First-principles data

Sr3P2H4 (C2/m)
functional: r2SCAN+rVV10
computed band gap: 1.4 eV

In3AsSe3 (Cm)
functional: HSEsol
computed band gap: 0.8 eV

Sc2Zr2GeS8 (C2/m)
functional: DFT (r2SCAN)
computed band gap: 1.1 eV

Be2PoTe (Pmc21)
functional: r2SCAN+rVV10
computed band gap: 2.0 eV